Simulation summary

With PBEsol, we obtain for LaO8V2Y(100) in I-4m2, No. 119 (3.6 Å thick layer) an E_surf of 0.57 J m⁻².
With HSE03, we obtain for AsIn2P(11-20) in P3m1, No. 156 (8.6 Å thick layer) a valence band maximum below the vacuum level of 5.53 eV.
With SCAN, we obtain for S substituting for N (next to 6 Hf) in Hf3NbN4 in Pm-3m (1 in 16) (remark: doubtful: it includes the strain energy of another functional's geometry) an energy of substitution of 3.54 eV.
With LDA, we obtain for a neutral In-on-Sc antisite (site 2 of 2) in YInSc4N6 in Cmmm (24-atom cell) an avg. 1NN radial relaxation around the defect (+ outward, − inward) of 0.064 Å and a displacement d_max of the most displaced host atom of 0.075 Å.
With PET-OMAD-S (machine-learned potential), we obtain for neutral antisite C on the N sublattice (CN) in Al2CNZr4 in P-3m1, No. 164 (32-site supercell, all Δμ = 0 relative to the elemental phases) a formation enthalpy of 1.78 eV.
Calculations on Cd6HgSe8Zn in P1, No. 1 with Stillinger-Weber (force field) yield an average volume per atom of 27.1 Å^3/atom.
Calculations on a 2D slab of SSb4SeTe4 in Pm, No. 6 (2-layer-thick film) with LDA (remark: doubtful) yield an electron affinity (EA) of 4.60 eV.
With revTPSS, we obtain for Se2Sn3Te(11-20) in P-3m1, No. 164 (8.7 Å thick layer) a valence band maximum below the vacuum level of 4.55 eV.
With PBE, we obtain for Ir2Si2TaZr(100) in Pmn2_1, No. 31 (3.9 Å thick layer) a D(E) averaged from about 0.2 eV below to about 0.2 eV above E_F of 0.705 states/eV per atom.
With PBE, we obtain for GeO4Sn in P2_1/c, No. 14 a shortest interatomic distance d_min of 1.881 Å.
Calculations on CNVW(11-20) in R3m, No. 160 (9.1 Å thick layer) with PBEsol yield a calculated band gap of 0.00 eV.
As measured, bulk ZnGeP2 (I-42d) has a smallest direct gap of 2.39 eV (300 K, reflectance spectra). With optB86b-vdW, we obtain for chalcopyrite zinc germanium diphosphide(110) (9.7 Å thick layer) a calculated min. direct gap of 1.079 eV.